Within PBEsol ΔSCF on r2SCAN geometries, interstitial Cu in monoclinic HfO2 in P21/c (charge -1, atom: Hf with 7 O at 2.09 to 2.31 Å and 1 Cu at 2.54 Å, 2.5 Å from the defect) (remark: such values missed their lab check, which had only other elements; the frozen core may make Hf's shifts 10 to 20% too large) is found to have a Hf 4f core-electron binding energy shift (ΔCEBE) relative to the pristine lattice of -1.08 eV.

Within HSE06 ΔSCF, a Hf atom (bonded to 1 H at 1.98 Å and 6 O at 2.03 to 2.30 Å; bonded to the added H; 5.7 Å into the amorphous HfO2 from the interface) at interstitial H (charge -1; 4.2 Å into the amorphous HfO2 from the interface) in a stack of a-HfO2-coated a-Al2O3 (remark: atoms' shifts narrowly missed their lab check; one small model of the interface; includes a wider rearrangement of the stack; the frozen core made Hf's shifts 21% too large in test molecules) is found to have a Hf 4f core-level shift with respect to the mean binding energy in the interior of a-HfO2 without the defect of -0.57 eV.

The complex formed by a F-for-O substitution and an Al-for-Hf substitution in ordered Hf0.5Zr0.5O2 in Pc (polar orthorhombic phase, Hf and Zr in alternate (001) planes, charge 0, on the O site with 2 Hf at 2.04 to 2.13 Å and 1 Zr at 2.17 Å, atom: Hf with 6 O at 2.01 to 2.25 Å and 1 F at 2.39 Å, 2.4 Å from the defect) was studied in PBEsol ΔSCF on r2SCAN geometries (remark: such values missed their lab check, which had only other elements; the frozen core may make Hf's shifts 10 to 20% too large), where its Hf 4f core-electron binding energy shift (ΔCEBE) relative to the pristine lattice equals 0.20 eV.

Within PBEsol ΔSCF on r2SCAN geometries, a Hf atom (bonded to 5 O at 1.90 to 2.31 Å; 2.3 Å from the defect's centre; 3.0 Å into the monoclinic HfO2(010) from the electrode's outer plane) at an O vacancy (2.0 Å into the monoclinic HfO2(010) from the electrode's outer plane) in a stack of TiN(001)/m-HfO2(010)/TiN(001) stack with 3.7 extra O atoms per nm² (remark: atoms' shifts narrowly missed their lab check; one small model of the interface; a lower structure may be missing; a final state screened by an electron from the metal, up to 1 eV under the poorly screened one; the shift's zero is unsure by a few tenths of an eV; the frozen core made Hf's shifts 21% too large in test molecules) is found to have a Hf 4f CLS vs. the average BE 3–5.5 Å from the metal in defect-free m-HfO2(010) of -0.17 eV, an initial-state contribution to the Hf 4f core-level shift relative to the average line 3 to 5.5 Å from the metal in defect-free monoclinic HfO2(010) of 0.19 eV and a final-state part of the Hf 4f CLS vs. the mean line in pristine m-HfO2(010) at 3–5.5 Å from the metal of -0.36 eV.

Within r2SCAN ΔSCF on HSE06 geometries, a Hf atom (bonded to 6 O at 1.95 to 2.23 Å and 1 H at 2.43 Å; bonded to the added H; 1.1 Å into the monoclinic HfO2 from the interface) at interstitial H (charge -1; 0.8 Å into the amorphous SiO2 from the interface) in a stack of monoclinic HfO2(001) on amorphous SiO2 (remark: atoms' shifts narrowly missed their lab check; one small model of the interface; the frozen core made Hf's shifts 21% too large in test molecules) is found to have an EB(Hf 4f, with defect) − EB(Hf 4f, same atom without defect) of -0.40 eV.

A Hf atom (bonded to 7 O at 2.06 to 2.26 Å; 3.7 Å into the orthorhombic Hf0.5Zr0.5O2 from the interface) in a stack of o-Hf0.5Zr0.5O2(100)/a-SiO2 heterostructure was studied in HSE06 ΔSCF (remark: atoms' shifts narrowly missed their lab check; one small model of the interface; the alloy is an ordered stand-in; the frozen core made Hf's shifts 21% too large in test molecules), where its ΔBE(Hf 4f) vs. the o-Hf0.5Zr0.5O2 interior mean equals -0.01 eV.